Calculated properties

YNiP$_2$ [No. 119], Se$_{\mathrm{P}}$ defect, 1 out of 18 / GAM / substitution energy 0.54 eV
Ni2CuSb [Fm-3m], (110) surface, 4.2 Å film / HSE06 (remark: doubtful: it includes the strain energy of another functional's geometry) / surface energy 1.19 J/m²
Ba$_2$TaRuO$_6$ [No. 123], C$_{\mathrm{i}}^{0}$ defect, 30-atom supercell, elemental reference states / BEEF-vdW (remark: doubtful: it includes the strain energy of another functional's geometry) / formation energy 3.45 eV
MoCo$_5$ [No. 189] / LDA / density of states within about 0.2 eV of the Fermi level 1.259 states/eV per atom / spin polarisation near the Fermi level -18.23 % / largest spin moment on one atom 0.799 μB
CdZnS2 [Pna21], (010) surface, 11.9 Å film / r2SCAN / electron affinity 3.88 eV
K$_4$AgCl$_5$ [No. 79], (110)-oriented surface, film thickness 13.5 Å / HSE06 / mean distance to the nearest neighbour 2.878 Å / distance between the film's outermost nuclei 12.16 Å / shortest distance between two atoms 2.686 Å
Mn2Te3 [P63/mcm], (10-11) surface, 6.1 Å film / LDA (remark: doubtful: it includes the strain energy of another functional's geometry) / surface energy 0.65 J/m²
Y$_6$RhZn$_5$ [No. 12] / r²SCAN+D3(BJ) / density of states within about 0.4 eV of the Fermi level 0.610 states/eV per atom
Sr$_2$Zn$_3$SnGe$_4$ [No. 115], Sr$_{\mathrm{Zn}}^{0}$ defect (4-fold site), simulation box of 30 atoms / PBEsol / density of states within about 0.4 eV of the Fermi level 0.299 states/eV per atom
HgSe (mercuric selenide), 2D sheet / r2SCAN / ionization energy 5.31 eV
Ga$_3$Al$_2$N$_4$P [No. 8], Mg$_{\mathrm{Al}}$ defect (site 1 of 2), 1 out of 6 / LDA (remark: doubtful) / calculated widest gap near the Fermi level 0.298 eV
Ba$_4$Ca$_5$ [No. 139], La$_{\mathrm{Ba}}$ defect, 1 out of 12 / PBEsol / substitution energy 0.52 eV
InAl$_5$ [No. 123], In$_{\mathrm{Al}}^{0}$ defect (site 2 of 3), 54-atom supercell, In-rich conditions / SevenNet-l3i5 (machine-learned potential) / formation energy 0.61 eV
CoPd$_3$Si$_4$ [No. 6], Bi$_{\mathrm{Si}}$ defect (site 4 of 4), 1 out of 16 / HSE06 / density of states within about 0.4 eV of the Fermi level 0.214 states/eV per atom
BaPbHfNbO6 [F-43m] / MACE-MPA-0 (machine-learned potential) / volume 14.5 Å³ per atom
HfSnPt$_2$Se$_8$ [No. 10], Cr$_{\mathrm{Pt}}$ defect (site 2 of 2), 1 out of 4 / HSE06 (remark: doubtful: the moment doesn't fit the electron count, so bands are partly filled on this k-mesh) / calculated widest gap near the Fermi level 0.605 eV / calculated gap between filled and empty levels 0.000 eV / net spin moment of the cell 2.75 μB / largest spin moment on one atom 3.122 μB
Ga$_2$NP, (110)-oriented film, around 9 Å in thickness, indices relative to the ordered structure's axes, outermost P exchanged for As / LDA / ionization energy 5.54 eV
HfTi2VO8 [Cm] / r²SCAN+D3(BJ) / largest spin moment on one atom 0.791 μB
Co$_2$AlGe [No. 225], Al$_{\mathrm{Ge}}^{0}$ defect, simulation box of 32 atoms / BEEF-vdW / density of states within about 0.4 eV of the Fermi level 0.447 states/eV per atom / spin polarisation near the Fermi level 28.09 % / net spin moment of the cell 8.848 μB / largest spin moment on one atom 0.604 μB
ordered Ti$_2$Ge$_{0.5}$Si$_{0.5}$ [No. 124], (101)-oriented surface, film thickness 7.7 Å / r²SCAN+SOC / work function 3.62 eV
MnPt4Ni5 [P4/m], (101) surface, 9.2 Å film / HSE06 / calculated band gap 0.00 eV
ordered K$_{1.5}$Na$_{1.5}$Bi [No. 156], (11-20)-oriented surface, film thickness 14.1 Å / vdW-DF2 (remark: doubtful) / work function 3.09 eV
GeS2 [I-42d], Te substituting for S, 1 in 32 / HSE06 / calculated widest gap near the Fermi level 3.043 eV / calculated gap between filled and empty levels 3.043 eV; vs measured: undoped GeS2 (amorphous, glass): optical gap 3.2 eV (approximate)
KLaS$_2$ (potassium lanthanum sulfide) [No. 166], (11-20)-oriented surface, film thickness 4.2 Å / HSE06 / surface energy 0.55 J/m²